crystal & symmetry & case & functional & remark & result \\
\hline
TiMo$_{3}$ & Fm$\bar{3}$m & - & PBEsol & - & density of states within about 0.2 eV of the Fermi level 0.778 states/eV per atom; mean Fermi velocity 5.839 10⁵ m/s; shear modulus (Hill average) 75.58 GPa; Young's modulus (Hill average) 205.0 GPa; elastic constant C11 383.7 GPa; elastic constant C12 164.5 GPa \\
Zn$_{2}$Fe$_{3}$Ge & R$\bar{3}$m & - & PBEsol & - & net moment 0.95 μB/atom \\
CuPtPd4Au2 & I4/mmm & - & r²SCAN & - & lattice constant a 3.946 Å; lattice constant c 15.62 Å; density 14.72 g/cm³; mean distance to the nearest neighbour 2.717 Å \\
Ru$_{3}$Co & Immm & - & PBEsol+DMFT & - & calculated band gap 0.00 eV \\
La5CoSn & P4/mmm & - & MACE-MPA-0 (machine-learned potential) & without LO-TO splitting & top optical phonon 100 cm-1 \\
NbPt$_{2}$Al & Fm$\bar{3}$m & - & BLYP & - & density of states within about 0.2 eV of the Fermi level 0.787 states/eV per atom; mean Fermi velocity 4.323 10⁵ m/s \\
VMnIrNi & Pmmm & - & N12 & doubtful: it includes the strain energy of another functional's geometry & energy of formation -0.30 eV/atom \\
In$_{4}$NPAs$_{2}$ & P3m1 & P = 1 GPa & MVS & - & density of states within about 0.2 eV of the Fermi level 0.042 states/eV per atom \\
La$_{2}$Cr$_{2}$CSi$_{2}$ & I4/mmm & - & BLYP & - & density of states within about 0.2 eV of the Fermi level 0.828 states/eV per atom \\
Sc$_{2}$PSe & Pmmn & +0.75% (001) biaxial strain & r²SCAN & - & lattice constant a 3.826 Å; lattice constant b 5.406 Å; lattice constant c 7.668 Å; density 4.186 g/cm³; mean distance to the nearest neighbour 2.622 Å; shortest distance from P to its first shell of neighbours 2.580 Å \\
Mg$_{4}$Sb$_{2}$S & I4/mmm & - & r²SCAN+SOC & - & energy of formation -0.64 eV/atom \\
MoNiB2 & Pnma & - & SevenNet-l3i5 (machine-learned potential) & doubtful: it relaxed to a cell whose proportions differ from the given one's by over 8% & shear modulus (Hill average) 76.63 GPa; Young's modulus (Hill average) 212.0 GPa; Poisson's ratio (Hill average) 0.383; longitudinal speed of sound in a polycrystal 7.205 km/s; transverse speed of sound in a polycrystal 3.136 km/s; elastic Debye temperature 499.8 K \\